Simulation summary

Na2GeBr3Cl (Amm2) by PET-OMat-S (machine-learned potential) (remark: doubtful: the cell and its end members may not have kept one structure) => ΔE_mix vs. Cmmm Na₂GeBr₄ and Cmmm Na₂GeCl₄ 6.510 meV/atom
perovskite LaLuO₃, (001)-plane biaxial strain: +2%, cell clamped out of plane by r2SCAN meta-GGA => lowest zone-centre optic mode frequency (negative when imaginary) 73.21 cm-1, average high-frequency dielectric constant 4.318, n_avg (long-wavelength limit, mean over directions) 2.078